{"formula": "Gd3Rb2TlS6", "sg": "C2/m", "xc": "B1WC", "remark": "doubtful: it includes the strain energy of another functional's geometry", "mixing energy relative to GdTlS2 and GdRbS2 in the R-3m structure [meV atom⁻¹]": -2.730}